Simulation summary

[SevenNet-0 (machine-learned potential)] Fe₂Co₇Si₃ [Immm, orthorhombic]: compression modulus = 195 GPa
[DFT-HSE06] NbPt₂(100) surface [Immm, orthorhombic], 4.2 Å thin film: calculated bandgap energy = 0.00 eV
[HSE06+D3(BJ)] ThNI [P4/nmm], sheet, 3 layers: ionisation energy = 6.55 eV
[optB88-vdW] TaWMo₂Se₈ [Cm, monoclinic], Mo_Se (q = 0) (site 8 of 8), relative to the pure elements, supercell of 24 atoms (remark: doubtful: it includes the strain energy of another functional's geometry): defect formation energy = 3.51 eV
[rMS-RPBEl] WV₂O₆ [P4₂/mnm, tetragonal], Cr_W, on 1 of 4 sublattice sites (remark: doubtful: it includes the strain energy of another functional's geometry): energy of substitution = -0.32 eV
[DFT-PBEsol] Sc₆AlN₇ [C2/m, monoclinic]: lowest zone-center optical phonon frequency (negative if imaginary) = 96.90 1/cm
[DFT-r2SCAN] ScGe₃ [P6₃/mmc, hexagonal]: density of electronic states g(E) within roughly 0.4 eV on either side of the Fermi level = 0.449 states/eV per atom
[HISS+SOC] Au₃Sb₂(010) surface [Pbam, orthorhombic], 16.8 Å thin film: calculated bandgap energy = 0.00 eV